Simulation summary

A C atom (in C5HF6O2; bonded to H and 2 C) of reacted hexafluoroacetylacetone (enol) (split into C5HF6O2 (on Ti) and H (on O)) on bare rutile TiO2(110) (coverage 0.87 per nm²) was studied in r2SCAN on r2SCAN+rVV10 geometries (remark: other products may be lower), where its ground-state q_Bader(C) equals 0.13 e, its final-state partial charge on C from Bader analysis, including the charge of the core hole equals -1.24 e and its number of electrons gained by the adsorbate on core-hole formation from Bader analysis, which overestimates the charge transfer equals 0.21.
Within r2SCAN on r2SCAN+rVV10 geometries, a C atom (in C2H6N; bonded to 3 H and N; one of 2 alike) of reacted SiMe2(NMe2)2 (split into C4H12NSi (on Ga and O) and C2H6N (on Ga)) on bare (010) face of beta-Ga2O3 (areal coverage of 0.73 per square nanometer) (remark: the surface is metastable, as it has a lower form; other products may be lower) is found to have a ground-state q_Bader(C) of 0.21 e, a final-state partial charge on C from Bader analysis, including the charge of the core hole of -0.80 e, a number of electrons gained by the adsorbate on core-hole formation from Bader analysis, which overestimates the charge transfer of 0.21 and a range of initial-state C 1s core-level shifts among like atoms (max − min) of 0.08 eV.